First-principles data

According to HSE06-D3(BJ)//r2SCAN+rVV10, the reaction [C4H9O3P]H* + Ru(EtCp)(dmpd) → [C4H9O3P]Ru(EtCp)* + Hdmpd (Ru(EtCp)(dmpd) = (2,4-dimethylpentadienyl)(ethylcyclopentadienyl)ruthenium) at a full inhibitor layer of butylphosphonic acid (bound by BuPO3H2 + OH* → PC4H10O3* + H2O; 3.4 per nm²), less one molecule per cell, on amorphous SiO2 with 4.1 OH/nm² (1.45 nm² cell) (remark: not checked against measurements; from a constrained structure, not a true saddle; one patch of a glass that a learned potential made; the slab has a lower form) has an apparent barrier (transition state vs. separated reactants) of 0.20 eV and an activation energy E_a referenced to the adsorbed state of 1.19 eV. At the HSE06 (relaxed in HSE06) level, a single H2 molecule in an interstitial position in amorphous InGaZnO4 (Fermi level at the conduction band minimum, against H2 gas) (remark: a learned potential made the glass; not checked against measurements) shows a SD of ΔE_f over void-adjacent sites (q = 0, no H2 dissociation) of 0.09 eV.